Simulation summary

formula & system & functional & remark & result \\
\hline
diamond-cubic Ge & Au on a lattice site, net spin 0 μB at charge -1 and 1 μB at charge -2 & DFT (r2SCAN) & the spin is unsure; one charge would lose its carrier to a band; from an extrapolated curve; such barriers missed their lab check, and real ones can be far lower & classical barrier to hole trapping by the defect in charge state -2, from configuration-coordinate curves 0.73 eV \\
SiClOC(CH$_{3}$)(CHC(CH$_{3}$)(O))* → acac* + SiCl* on Co/Si-terminated CoSi(100) & acac: acetylacetonate & harmonic transition-state theory on rev-vdW-DF2 & this method missed its lab check on barriers; the saddle has no imaginary mode on a rigid slab & log10 of the forward rate constant in s⁻¹ at 200 °C 6.8; log10 of the forward rate constant in s⁻¹ at 300 °C 7.9; log10 of the forward rate constant in s⁻¹ at 400 °C 8.7; log10(k$_{rev}$/s⁻¹) at 300 °C, per site at unit coverages 10.0 \\
inward diffusion of N at the Ir(111) surface & the most weakly bound atom of an adsorbed layer of 10.3 N atoms/nm² (6 per cell), with the others left on the surface, from its most stable site on the surface to that up to 2.15 Å deep & r2SCAN+rVV10 on rescaled rev-vdW-DF2 geometries & not checked against measurements; metastable, as a structure with two adatoms bonded lies lower & E$_{a}$ (overall, without ZPE) 2.78 eV \\
gas-phase DEA reaction GeOI + e⁻ → GeO + I⁻ & - & ωB97M-V//ωB97X-D3(BJ) & not checked against measurements & thermodynamic threshold (T = 0 K) -2.72 eV \\